Calculated properties

crystal & symmetry & case & method & result \\
\hline
copper germanium selenide & Cm & Bi_Ge, site fraction 1/5 & PBE & density of states within about 0.4 eV of the Fermi level 0.236 states/eV per atom \\
Sr2ZrRuO6 & I4/m & F substituting for O (4-fold site), 8.33% F & PBEsol & density of states within about 0.4 eV of the Fermi level 0.331 states/eV per atom; spin polarisation near the Fermi level -65.15 %; net spin moment of the cell 2.999 μB; largest spin moment on one atom 1.165 μB \\
CaGa2GeTe & P6_3mc & - & PBE & density of states within about 0.4 eV of the Fermi level 0.097 states/eV per atom \\
Hf2CN & R-3m & neutral V_C, periodic cell with 28 atoms & PBE & density of states within about 0.4 eV of the Fermi level 0.247 states/eV per atom \\
WVS4 & P-6m2 & - & PBE & density of states within about 0.4 eV of the Fermi level 0.260 states/eV per atom; spin polarisation near the Fermi level -24.31 %; largest spin moment on one atom 0.965 μB \\
CoPd2Ni & P4/mmm & Cu_Co, 12.5% Cu doping & LDA & density of states within about 0.4 eV of the Fermi level 1.458 states/eV per atom; spin polarisation near the Fermi level -63.15 %; net spin moment of the cell 24.24 μB; largest spin moment on one atom 1.968 μB \\
B35 iron germanide & - & neutral C_i, periodic cell with 36 atoms & r2SCAN & density of states within about 0.4 eV of the Fermi level 0.561 states/eV per atom; spin polarisation near the Fermi level -12.40 %; net spin moment of the cell 34.8 μB; largest spin moment on one atom 2.390 μB \\
MoNbSe4 & P-6m2 & W substituting for Mo, 1 in 4 & rev-vdW-DF2 & density of states within about 0.4 eV of the Fermi level 0.403 states/eV per atom \\